A (001)-oriented film of Al2 Ti1 (thickness ≈ 12 Å) was studied in DFT (LDA), where its theoretical energy gap equals 0.00 eV.

β-zirconium monosilicide in No. 63 was studied in DFT-PBE, where its density of states within about 0.4 eV of the Fermi energy equals 0.347 states/eV per atom.